Computed values

1. the reaction CHCOH* → COH* + CH* on Rh(111): r²SCAN+rVV10//rev-vdW-DF2 (remark: not checked against measurements; the slab's lower magnetic state isn't used) reaction energy with each species adsorbed separately -0.67 eV